* Si(100)-p(2×2) (clean, buckled dimers), surface Si atom (bonded to 3 Si, and to C of the adsorbate; 0.4 Å below the adsorbate-free surface's top heavy atom) beside intact adsorbed EtCOOH, surface coverage 0.85 nm⁻²: r2SCAN ΔSCF on r2SCAN+rVV10 geometries core-level Si 2p3/2 binding energy (from the vacuum level of the adsorbate-free surface, calibrated to one measured line) 104.12 eV, core-level Si 2p3/2 binding-energy shift (relative to the substrate's own line) -0.13 eV, initial-state part of the Si 2p3/2 shift (relative to the substrate's own line) -0.20 eV, final-state (screening) part of the Si 2p3/2 shift (relative to the substrate's own line) 0.07 eV